Crystal, Symmetry, System, Theory, Remark, Result, observed
monoclinic WAsI, Pm, "Nb-for-W substitution (Nb(W)) (next to 1 As, 5 I and 2 W), 12.5% Nb-doped", r2SCAN+D3(BJ), doubtful: a reported test of magnetic order or of stability may not show what is said of it, "near-Fermi-level density of states (DOS, window half-width ≈ 0.4 eV) 0.384 states/eV per atom", -
MoW5CoIr, Pmm2, -, DFT (PBE), -, "near-Fermi-level density of states (DOS, window half-width ≈ 0.4 eV) 1.108 states/eV per atom; spin polarization near the Fermi level -6.08 %; maximum site-projected spin moment 0.873 μB; formation energy referenced to the Pm-3 phases of Mo6CoIr and W6CoIr -2.217 meV atom⁻¹", -
zinc blende aluminum phosphide, F-43m, -, r2SCAN meta-GGA, -, hole effective mass mh* harmonically averaged over directions 0.363 m0; highest Γ-point phonon frequency of the simulation cell 440.6 1/cm, -
Ge4Si3, Cm, "Ga substituting for Ge (site 4 of 8), 1 in 24", PET-MAD-S 1.6 (machine-learned potential), -, energy of substitution 0.08 eV, -
kyanite (Al2SiO5), -, "neutral Al vacancy (V(Al)) (site 4 of 4), supercell size: 32 atoms", DFT (PBEsol), -, total spin magnetic moment of the cell 3.001 μB; maximum site-projected spin moment 0.444 μB, -
cubic Co3NiFe8, Pm-3m, "neutral Ni on the Co site (Ni(Co)), 24-atom cell, chemical potentials of the pure elements", RPBE, doubtful: it includes the strain energy of another functional's geometry, defect formation energy 0.03 eV, -
trigonal lithium niobate (11-20), -, 7.7 Å thick, DFT (PBEsol), -, calculated band gap 2.68 eV, "bulk LiNbO3 (R3c): optical gap = 3.8 eV (single crystal, onset of fundamental absorption, approximate)"
trigonal Cs3SnPb2I9, P-3m1, -, SevenNet-0 (machine-learned potential), doubtful: the cell and its end members may not have kept one structure, formation energy referenced to the Pm-3m phases of CsSnI3 and CsPbI3 0.778 meV atom⁻¹, -
cubic TaNiSi (110), F-43m, 9.9 Å thick, DFT (PBE), doubtful: it includes the strain energy of another functional's geometry, E_surf 1.74 J/m², -
monoclinic ordered Ge0.5Si2.5N4, Pm, "neutral Si vacancy (V(Si)) (site 2 of 5), supercell size: 28 atoms", PBE+D3(BJ), "doubtful: the moment doesn't fit the electron count, so bands are partly filled on this k-mesh", total spin magnetic moment of the cell 2.662 μB; maximum site-projected spin moment 0.524 μB, -
trigonal MgCdZnO3, P3m1, "neutral Li interstitial defect (Li(i)), 24-atom cell, chemical potentials of the pure elements", MACE-MPA-0 (machine-learned potential), -, defect formation energy 1.24 eV, -
cubic magnesium cobaltite, Fd-3m, "neutral O vacancy (V(O)), 28-atom cell, chemical potentials of the pure elements", r2SCAN meta-GGA, -, defect formation energy 4.49 eV, -
monoclinic Ru2GaP (100), P2_1, 9.5 Å thick, r2SCAN meta-GGA, -, work function φ 4.63 eV, -
trigonal WCoAl (0001), P3_112, 8.5 Å thick, PET-MAD-S 1.6 (machine-learned potential), -, E_surf 1.98 J/m², -
tetragonal ordered CdTe0.25Se0.5S0.25, P-42m, -, rSCAN, doubtful: it includes the strain energy of another functional's geometry, E_f -0.69 eV/atom, -
rhombohedral Ti4CN3, R-3m, -, r2SCAN meta-GGA, -, atomic volume 9.7 Å³/atom, -